DFT results

C2HfTa2V (Pm, #6), on the lattice of TiTa2VC2 | r²SCAN+SOC | computed band gap Eg: 0.00 eV
AsClSe (P6_3mc, #186) | rev-vdW-DF2 | stiffness matrix element C13: 12.40 GPa | stiffness matrix element C33: 32.71 GPa | stiffness matrix element C44: 10.30 GPa | isotropic Poisson ratio (VRH): 0.255
CHf4N3 (Cmmm, #65) | r2SCAN meta-GGA | Debye temperature (elastic): 536.9 K
CaHMgP (R-3m, #166), +1% biaxial strain in the (11-20) plane | MACE-MPA-0 (machine-learned potential) | lowest optical-branch frequency at the BZ center (negative for an imaginary mode): 109.9 cm⁻¹
Ti4GaGe (P4/mmm) | SCAN+rVV10 (remark: doubtful: it includes the strain energy of another functional's geometry) | E_f: -0.50 eV/atom
Ba2GeZn (Fm-3m, #225), on the lattice of Ba2ZnSn | HSE06 hybrid DFT (remark: without LO-TO splitting) | maximum zone-center phonon frequency (no LO-TO splitting): 84 cm⁻¹
Cd3S2Te4Zn3 (P3m1, #156), +3.38% shear strain between [1-100] and [0001] | Stillinger-Weber (force field) | lowest optical-branch frequency at the BZ center (negative for an imaginary mode): 30.26 cm⁻¹
moganite (O2Si) (C2/c, #15), +0.5% biaxial strain in the (010) plane | DFT (PBEsol) | total (electronic + ionic) dielectric constant: 4.5 [lab value: unstrained O2Si (amorphous, silica glass): static permittivity 3.8 (298 K)]